Simulation summary

According to r²SCAN+rVV10 shifted to the HSE06 gap, Cs2PaI5F in I4mm has an index of refraction at 589 nm for light polarized perpendicular to the c-axis of 1.84 and a refractive index n in the crystallographic c direction at λ = 589 nm of 1.81. According to r²SCAN, Sc2Co3Al in R-3m has a net spin moment of 0.00 Bohr magnetons per atom.